Calculated properties

Compound & Symmetry & Case & Method & Remark & Result \\
\hline
Zr6RuIn2 & P-62m & - & HSE06 & - & minimum optical phonon frequency ω_min at the Γ point (imaginary modes negative) 65.66 cm⁻¹ \\
Co3Zn2Sn & P-3m1 & - & PET-OMat-S (machine-learned potential) & - & minimum optical phonon frequency ω_min at the Γ point (imaginary modes negative) 126.6 cm⁻¹ \\
C5FeS5 & C2/c & P = 6 GPa & rVV10 & - & minimum optical phonon frequency ω_min at the Γ point (imaginary modes negative) 26.73 cm⁻¹ \\
PbTiTeO6 & P-6c2 & - & MACE-MPA-0 (machine-learned potential) & - & minimum optical phonon frequency ω_min at the Γ point (imaginary modes negative) 50.35 cm⁻¹ \\
Cu2N2C2SO & Pm & - & rev-vdW-DF2 & - & minimum optical phonon frequency ω_min at the Γ point (imaginary modes negative) 21.88 cm⁻¹ \\
In3GaP4 & Amm2 & +1.5% isotropic strain within the (001) plane & r²SCAN & - & minimum optical phonon frequency ω_min at the Γ point (imaginary modes negative) 56.79 cm⁻¹ \\
CsHg2GaTe4 & I222 & - & PET-OMat-S (machine-learned potential) & - & minimum optical phonon frequency ω_min at the Γ point (imaginary modes negative) 15.76 cm⁻¹ \\
gallium antimonate & C2/m & - & CHGNet 0.3.0+D3(BJ) (machine-learned potential) & - & minimum optical phonon frequency ω_min at the Γ point (imaginary modes negative) 70.24 cm⁻¹ \\
MgHgPb2As4 & I-4 & - & WC & - & minimum optical phonon frequency ω_min at the Γ point (imaginary modes negative) 26.63 cm⁻¹ \\
Na2LaSbSe4 & P2/m & - & PET-MAD-S 1.6 (machine-learned potential) & - & minimum optical phonon frequency ω_min at the Γ point (imaginary modes negative) -50.94 cm⁻¹ \\
NbAlW2Ru4Co8 & I4mm & - & SevenNet-l3i5 (machine-learned potential) & - & minimum optical phonon frequency ω_min at the Γ point (imaginary modes negative) -74.19 cm⁻¹ \\
NbAu2Zn & Fm-3m & - & MACE-MPA-0 (machine-learned potential) & - & minimum optical phonon frequency ω_min at the Γ point (imaginary modes negative) 71.03 cm⁻¹ \\
ZrNb3O6 & R-3 & - & MACE-MPA-0 (machine-learned potential) & - & minimum optical phonon frequency ω_min at the Γ point (imaginary modes negative) 92.57 cm⁻¹ \\
Fe3GaTl2 & P4/mmm & - & MACE-MPA-0 (machine-learned potential) & - & minimum optical phonon frequency ω_min at the Γ point (imaginary modes negative) 46.87 cm⁻¹ \\
Au4Zn5 & I4/mmm & - & PET-OMat-S (machine-learned potential) & - & minimum optical phonon frequency ω_min at the Γ point (imaginary modes negative) -40.96 cm⁻¹ \\
Ta4V6GeSi & P-3m1 & - & PET-OMAD-S (machine-learned potential) & - & minimum optical phonon frequency ω_min at the Γ point (imaginary modes negative) 89.49 cm⁻¹ \\
Ca3Sc3Ge2TaO14 & P321 & - & MACE-MPA-0 (machine-learned potential) & - & minimum optical phonon frequency ω_min at the Γ point (imaginary modes negative) -71.47 cm⁻¹ \\
Fe2PtCu2Ni2 & C2/m & - & EAM (force field) & - & minimum optical phonon frequency ω_min at the Γ point (imaginary modes negative) 102.0 cm⁻¹ \\
C8H4Cl2N2 & C2/c & - & PET-MAD-S 1.6+D3(BJ) (machine-learned potential) & - & minimum optical phonon frequency ω_min at the Γ point (imaginary modes negative) 35.80 cm⁻¹ \\
La2Pd6In & P-3m1 & - & HSE06 & - & minimum optical phonon frequency ω_min at the Γ point (imaginary modes negative) 74.18 cm⁻¹ \\
La4TaAs2Te & P2/m & - & HSE12 & doubtful: the run may have ended in a false, metastable or unconverged electronic or spin state & minimum optical phonon frequency ω_min at the Γ point (imaginary modes negative) -144.1 cm⁻¹ \\
HgCd7S6Se2 & P3m1 & - & PET-OMat-S (machine-learned potential) & - & minimum optical phonon frequency ω_min at the Γ point (imaginary modes negative) 17.70 cm⁻¹ \\
K2Li2SrP2 & R-3m & - & MACE-MPA-0 (machine-learned potential) & - & minimum optical phonon frequency ω_min at the Γ point (imaginary modes negative) 65.87 cm⁻¹ \\
PtPd2Au & P4/mmm & - & LDA & - & minimum optical phonon frequency ω_min at the Γ point (imaginary modes negative) 79.00 cm⁻¹ \\
NbTiN & P4/nmm & - & MACE-MPA-0 (machine-learned potential) & - & minimum optical phonon frequency ω_min at the Γ point (imaginary modes negative) 94.63 cm⁻¹ \\
NaLi2Rh3O6 & R-3 & - & PBEsol & - & minimum optical phonon frequency ω_min at the Γ point (imaginary modes negative) -61.89 cm⁻¹; mean electronic dielectric constant ε∞ 6.985; directionally averaged long-wavelength refractive index 2.643 \\
Sr2NbIrO6 & Fm-3m & - & PBEsol & - & minimum optical phonon frequency ω_min at the Γ point (imaginary modes negative) -126.6 cm⁻¹; mean electronic dielectric constant ε∞ 7.655; directionally averaged long-wavelength refractive index 2.767; optical birefringence (extraordinary minus ordinary) 0.000 \\
LaOs2Cd2C & P4/mmm & - & HSE06 & - & minimum optical phonon frequency ω_min at the Γ point (imaginary modes negative) 47.03 cm⁻¹ \\
tetragonal CsO2 & I4/mmm & -1.2% biaxial strain in the (001) plane & optB88-vdW & - & minimum optical phonon frequency ω_min at the Γ point (imaginary modes negative) 159.3 cm⁻¹ \\
V2Co & I4/mcm & - & SevenNet-0 (machine-learned potential) & - & minimum optical phonon frequency ω_min at the Γ point (imaginary modes negative) 116.1 cm⁻¹ \\
germanium carbide & P6_3/mmc & -1.2% [0001] uniaxial strain & LDA & - & minimum optical phonon frequency ω_min at the Γ point (imaginary modes negative) 27.39 cm⁻¹ \\
Sr2BiSbO6 & C2/m & - & SevenNet-l3i5 (machine-learned potential) & - & minimum optical phonon frequency ω_min at the Γ point (imaginary modes negative) 74.03 cm⁻¹ \\